Task: estimate the DFT (LDA) result for Zr₃MoRu₂ intermetallic (P4/mmm).
Answer: mean density of states in a window of roughly ±0.2 eV centred on EF 0.721 states/eV per atom

Task: estimate the HSEsol result for Si₄C₃Ge (P4̄3m) (1.5 GPa).
Answer: mean density of states in a window of roughly ±0.2 eV centred on EF 0.066 states/eV per atom